{"formula": "atomic F adsorbed on clean Re(0001)", "case": "coverage 0.95 per nm²", "xc": "RPBE", "shortest bond from adsorbate F to surface Re [Å]": 2.27}